Computed values

With RPBE, we obtain for DyTiSi(001) in P4/nmm, no. 129 (remark: on (001), next to Dy and Si) a barrier to splitting gaseous N2 in RPBE of 0.52 eV and a transition-state energy for splitting N2 in RPBE of 0.524 eV. Calculations on O-phase Ti2NbAl(110) with RPBE (remark: on (110), with the saddle 1.59 eV below the gas) yield a barrier to splitting gaseous N2 in RPBE of 0.00 eV. Calculations on Zr3InN(100) in Pm-3m, no. 221 with RPBE (remark: on the Zr2N side of (100), with the saddle 1.95 eV below the gas) yield a barrier to splitting gaseous N2 in RPBE of 0.00 eV. Calculations on B2 MgAg(110) in Pm-3m, no. 221 with RPBE (remark: on (110), next to Ag and Mg) yield a barrier to splitting gaseous N2 in RPBE of 3.18 eV, an energy of N2's fragments side by side in RPBE of 1.80 eV and a transition-state energy for splitting N2 in RPBE of 3.178 eV.